Simulation summary

Within r2SCAN meta-GGA, Si at the Σ11 (332)[1-10] symmetric tilt grain boundary of fcc Al (one impurity atom per 1.12 nm²) (remark: not checked against measurements) is found to have an E_seg^FS (substitutional site in bulk Al → most stable site on either fracture surface, negative = bound) of -0.48 eV.